DFT results

MgZnSSe in P63mc, (10-10) surface, 10.4 Å film
functional: N12-SX
electron affinity: 3.2 eV

monoclinic AsScTeY in Cm
functional: WC
remark: doubtful: it includes the strain energy of another functional's geometry
energy of mixing from Sc2AsTe and Y2AsTe in the R-3m structure: 11.38 meV/atom

Ag9Cu in P4/mmm, (110) surface, 8.1 Å film
functional: PBEsol
density of states within about 0.2 eV of the Fermi level: 0.302 states/eV per atom

rhombohedral AlIn<sub>6</sub>N<sub>7</sub> in R3m
functional: HSE06
formation energy: -0.1 eV/atom

orthorhombic PtSSn(1 0 0) surface in Pca2<sub>1</sub>, 15.3 Å thick
functional: PBEsol
electron affinity: 4.7 eV

Ru2Rh2NiAl5 in P4mm, (110) surface, 4.2 Å film
functional: r2SCAN
mean distance to the nearest neighbour: 2.496 Å
distance between the film's outermost nuclei: 2.113 Å
shortest distance between two atoms: 2.436 Å

orthorhombic In<sub>2</sub>Ti in Cmmm
functional: SevenNet-0 (machine-learned potential)
volume: 21 Å³/atom

cubic HHfN(1 1 0) surface in F-43m, 5.2 Å thick
functional: sX-LDA
remark: doubtful: it includes the strain energy of another functional's geometry
surface energy: 1.9 J/m2

rhombohedral F<sub>2</sub>O<sub>2</sub>U in R-3m, freestanding sheet, number of layers: 1
functional: rVV10
cleavage energy: 0.2 J/m2

cubic Br<sub>6</sub>PoRb<sub>2</sub> in Fm-3m
functional: PBEsol
remark: without LO-TO splitting
highest zone-center phonon: 179 cm-1

AgCuSr, slab model of the (11-20) surface, thickness ≈ 11 Å, Au substituted for the outermost Ag
functional: HSE06
remark: doubtful
density of states within about 0.2 eV of the Fermi level: 0.340 states/eV per atom

cubic AlAuScZn(1 1 0) surface in F-43m, 4.5 Å thick
functional: r2SCAN+D3(BJ)-ATM+SOC
density of states within about 0.2 eV of the Fermi level: 0.750 states/eV per atom